DFT results

Measurements on ZrSi2 (Cmcm) find a work function of 3.95 eV. With RPBE, we obtain for the (001) surface of ZrSi2 [Fddd] (8.9 Å film) a work function of 3.21 eV.